Q: What does HSE06 hybrid DFT give for an Er_{Ca} center in hexagonal calcium silver phosphide (CaAgP) [P-62m, no. 189] (remark: 4f levels left out)?
A: The (+1/0) CTL above the VBM is 0.15 eV and the (+1/0) CTL below the CBM is 0.00 eV.

Task: estimate the HSE06 hybrid DFT result for V_{Ti}-mediated Mg_{Ti} diffusion in tetragonal titanium oxide (TiO2) [I41/amd, no. 141] (anatase, charge state -6) (remark: The guest and the vacancy have formal charges of one sign, so they may repel, and be kept together only by the definition).
Answer: migration barrier height along [0 1 0] 2.23 eV and highest saddle-point energy for solute jumps 1.91 eV

Q: What does r2SCAN meta-GGA give for the (10-10) surface of YScO3 [P63/mmc] (ending in ScO2 over Y2O2)?
A: The shift of the outer Sc atoms toward the vacuum, relative to the slab midplane is -0.22 Å and the shift of the outer O atoms toward the vacuum, relative to the slab midplane is -0.01 Å.

Q: What does HSE06 hybrid DFT give for a Sn_{S} center in orthorhombic strontium tin sulfide (Sr2SnS4) [Ama2, no. 40] (8c site (0.05, 0.27, 0.16))?
A: The (−1/−2) CTL above the VBM is 3.13 eV and the (−1/−2) CTL below the CBM is 0.48 eV.

Task: estimate the HSE06 hybrid DFT result for a S_{N} center in monoclinic H10 N6 P2 S1 [P21/c, no. 14].
Answer: (+1/−1) CTL above the VBM 2.78 eV and (+1/−1) CTL below the CBM 2.87 eV

Task: estimate the r2SCAN meta-GGA result for tetragonal Bi2 Cl1 Gd1 O4(102) [P4/mmm, no. 123] (top layer O, then O and Bi).
Answer: theoretical surface gap 1.79 eV

Task: estimate the HSE06 hybrid DFT result for Au migration by the interstitial mechanism in SiGe (ordered zinc-blende, charge -1).
Answer: migration barrier in all three dimensions 0.87 eV

Task: estimate the r2SCAN+U result for the (100) surface of MnHP2O7 [P21/c] (ending in Mn over half a plane of O, half a plane of O and PO).
Answer: shift of the outer Mn atoms toward the vacuum, relative to the slab midplane -1.05 Å